[N12] CaZnSbH (R-3m, No. 166): CBM effective mass = 0.48 m0
[r²SCAN] Pb2SnSiAs4 (I-4, No. 82): CBM effective mass = 0.48 m0
[optB88-vdW] NaLiTe (P4/nmm, No. 129) (remark: doubtful): CBM effective mass = 0.21 m0
[r²SCAN] SrLaAgSe3 (Cmcm, No. 63): CBM effective mass = 0.93 m0
[r²SCAN] HgZnSe2 (Pmc21): CBM effective mass = 0.05 m0
[LDA] CsRb2TcO4 (I-4) (remark: doubtful: it relaxed to a cell whose proportions differ from the given one's by over 8%): CBM effective mass = 1.29 m0
[LDA] CaYAuTe3 (Cmcm, No. 63): CBM effective mass = 0.44 m0
[r²SCAN] Cu2GaBS4 (I-4, No. 82) (remark: doubtful): CBM effective mass = 0.38 m0
[r2SCAN+SOC] Ag3Cl2At (Imm2): CBM effective mass = 0.20 m0
[r²SCAN] La2SeSHF (P3m1, No. 156), (1,1) superlattice: CBM effective mass = 0.46 m0
[AM05] LiSr2AgSb2 (P-6m2, No. 187) (remark: doubtful: the gap is so narrow that the bands may be inverted): CBM effective mass = 0.29 m0
[GGA-PBEsol] Ge3Si4C7 (R3m, No. 160): CBM effective mass = 0.43 m0
[r2SCAN+D3(BJ)] Zr2PtS4Se2 (P3m1): CBM effective mass = 0.57 m0
[LDA] LiHfIrGe (F-43m): CBM effective mass = 0.42 m0
[r²SCAN] KLi2Sb (R-3m, No. 166): CBM effective mass = 0.25 m0
[r²SCAN] HgMg5S4Te2 (R3, No. 146): CBM effective mass = 0.29 m0